First-principles data

r2SCAN molecular dynamics gives the recoil ejection of SiCl from the surface of hydroxylated α-cristobalite SiO$_{2}$(101) (4.9 OH/nm², as single silanols) with 0.6 HCl/nm² added (one run with SiCl recoiling as a unit at an initial 41.5 eV along the outward normal, bound to the surface by 3 Si–O bonds, its Si starting 3.51 Å below the uppermost atom, 1.63 nm² supercell at 0 K) a z(39.09 fs) − z(0) for SiCl of 3.56 Å, a z(45.03 fs) − z(0) for SiCl of 4.01 Å, a z(52.24 fs) − z(0) for SiCl of 4.54 Å, a z(58.61 fs) − z(0) for SiCl of 5.00 Å, a z(66.24 fs) − z(0) for SiCl of 5.55 Å and a z(72.92 fs) − z(0) for SiCl of 6.02 Å.